Simulation summary

gaseous Co(MeCp)(chd), name: (1,3-cyclohexadiene)(methylcyclopentadienyl)cobalt by ωB97M-V//ωB97X-D3(BJ) -> contribution of cobalt 3d atomic orbitals to the molecular orbital holding the excess electron in the relaxed anion 62 %, contribution of carbon 2p atomic orbitals to the molecular orbital holding the excess electron in the relaxed anion 34 %, r_rms (added-electron orbital, anion at its optimized geometry) 1.7 Å